Simulation summary

| Compound | Symmetry | Method | Calculated E_gap [eV] |
|---|---|---|---|
| AgFe₂IO₆ | R3, rhombohedral | HISS | 4.12 |